Calculations on CuTi2O5 (space group C2/c) with DFT (r2SCAN) yield a mass per unit volume of 4.71 g/cm³, a formation energy with respect to competing phases of 62 meV atom⁻¹ and a cohesive energy per atom of 6.06 eV/atom. With r2SCAN+rVV10, we obtain for SrHf4N6(130) (space group Cmcm) a valence band maximum below the vacuum level of 3.65 eV. Calculations on LaEuAlO4 (space group I4mm) with DFT (r2SCAN) yield a maximum magnetic moment on an individual atom of 6.61 μB, a volume magnetization μ0M of 0.00 T and a FM stabilisation energy against the most favourable competing order of -7 meV per magnetic atom. With DFT (r2SCAN), we obtain for antiperovskite Y3TlC a mass per unit volume of 6.78 g/cm³, a formation energy with respect to competing phases of -163 meV atom⁻¹, a cohesive energy per atom of 5.05 eV/atom and a density of states at the Fermi level of 0.06 per eV per atom. With DFT (r2SCAN), we obtain for SrAg2SnS4 (space group I222) a volume of 24.0 Å³/atom. With DFT (r2SCAN), we obtain for CoSb2-type iridium pernitride(102) a surface energy γ of 2.14 J m⁻². With DFT (r2SCAN), we obtain for antiperovskite Ca3BiN a net spin moment of 0.00 Bohr magnetons per atom. Calculations on InZr4N3(10-12) (space group P63/mmc) with DFT (r2SCAN) yield a surface energy γ of 1.94 J m⁻².